Task: estimate the r²SCAN result for Mg2Ni6N [Fm-3m].
Answer: intraband plasma frequency 2.50 eV, root-mean-square Fermi velocity 2.07 ×10⁵ m/s, figure of merit ρ_0λ 24.3 ×10⁻¹⁶ Ω m² and degree of spin polarization of the current 44 %

Task: estimate the r²SCAN result for La2Pt5Zn3 [Ibam].
Answer: intraband plasma frequency 2.86 eV, root-mean-square Fermi velocity 4.78 ×10⁵ m/s, figure of merit ρ_0λ 31.7 ×10⁻¹⁶ Ω m², lowest free-carrier plasma energy 2.23 eV, plasma frequency along the direction where it is highest 3.60 eV and ρ × λ (best axis) 22.7 ×10⁻¹⁶ Ω m²

Q: What does r²SCAN give for Co2GeAs [P21/c]?
A: The intraband plasma frequency is 2.89 eV, the root-mean-square Fermi velocity is 4.47 ×10⁵ m/s, the figure of merit ρ_0λ is 27.7 ×10⁻¹⁶ Ω m², the lowest free-carrier plasma energy is 2.18 eV, the plasma frequency along the direction where it is highest is 3.76 eV and the ρ × λ (best axis) is 17.0 ×10⁻¹⁶ Ω m².

Task: estimate the r2SCAN+U result for BaPuO2 [R-3m].
Answer: intraband plasma frequency 3.33 eV, root-mean-square Fermi velocity 4.93 ×10⁵ m/s, figure of merit ρ_0λ 22.8 ×10⁻¹⁶ Ω m², lowest free-carrier plasma energy 2.43 eV, plasma frequency along the direction where it is highest 3.70 eV and ρ × λ (best axis) 18.9 ×10⁻¹⁶ Ω m²

Task: estimate the r²SCAN result for Mg2Zn3Ga8 [C2/m].
Answer: intraband plasma frequency 4.65 eV, root-mean-square Fermi velocity 7.85 ×10⁵ m/s, figure of merit ρ_0λ 18.9 ×10⁻¹⁶ Ω m², lowest free-carrier plasma energy 4.01 eV, plasma frequency along the direction where it is highest 5.33 eV and ρ × λ (best axis) 14.6 ×10⁻¹⁶ Ω m²

Task: estimate the r²SCAN result for ScRh6Al5 [Cmmm].
Answer: intraband plasma frequency 4.11 eV, root-mean-square Fermi velocity 6.28 ×10⁵ m/s, figure of merit ρ_0λ 20.3 ×10⁻¹⁶ Ω m², lowest free-carrier plasma energy 3.67 eV, plasma frequency along the direction where it is highest 4.46 eV and ρ × λ (best axis) 18.3 ×10⁻¹⁶ Ω m²

Task: estimate the r²SCAN result for ScTiSnC [P6_3mc].
Answer: intraband plasma frequency 3.61 eV, root-mean-square Fermi velocity 5.33 ×10⁵ m/s, figure of merit ρ_0λ 20.5 ×10⁻¹⁶ Ω m², lowest free-carrier plasma energy 1.18 eV, plasma frequency along the direction where it is highest 4.34 eV and ρ × λ (best axis) 14.3 ×10⁻¹⁶ Ω m²

Task: estimate the r2SCAN+rVV10 result for Cs3Y2PaS6 [C2/m].
Answer: intraband plasma frequency 1.49 eV, root-mean-square Fermi velocity 2.33 ×10⁵ m/s, figure of merit ρ_0λ 55.5 ×10⁻¹⁶ Ω m², lowest free-carrier plasma energy 1.13 eV, plasma frequency along the direction where it is highest 1.65 eV and ρ × λ (best axis) 45.7 ×10⁻¹⁶ Ω m²

Task: estimate the r²SCAN result for Sc3Pd12Zn [P4/mmm].
Answer: intraband plasma frequency 3.94 eV, root-mean-square Fermi velocity 3.58 ×10⁵ m/s, figure of merit ρ_0λ 13.3 ×10⁻¹⁶ Ω m², lowest free-carrier plasma energy 2.85 eV, plasma frequency along the direction where it is highest 4.38 eV and ρ × λ (best axis) 11.1 ×10⁻¹⁶ Ω m²

Task: estimate the r²SCAN result for Zr6RuSe2 [P-62m].
Answer: intraband plasma frequency 3.50 eV, root-mean-square Fermi velocity 3.68 ×10⁵ m/s, figure of merit ρ_0λ 15.9 ×10⁻¹⁶ Ω m², lowest free-carrier plasma energy 2.28 eV, plasma frequency along the direction where it is highest 5.13 eV and ρ × λ (best axis) 7.68 ×10⁻¹⁶ Ω m²

Task: estimate the r²SCAN result for AgAu5Zn8 [I-4].
Answer: intraband plasma frequency 5.55 eV, root-mean-square Fermi velocity 8.35 ×10⁵ m/s, figure of merit ρ_0λ 14.5 ×10⁻¹⁶ Ω m², lowest free-carrier plasma energy 5.16 eV, plasma frequency along the direction where it is highest 6.25 eV and ρ × λ (best axis) 11.5 ×10⁻¹⁶ Ω m²

Q: What does r²SCAN give for La6RhSn2 [P-62m]?
A: The intraband plasma frequency is 1.29 eV, the root-mean-square Fermi velocity is 1.44 ×10⁵ m/s, the figure of merit ρ_0λ is 48.0 ×10⁻¹⁶ Ω m², the lowest free-carrier plasma energy is 1.19 eV, the plasma frequency along the direction where it is highest is 1.46 eV and the ρ × λ (best axis) is 37.2 ×10⁻¹⁶ Ω m².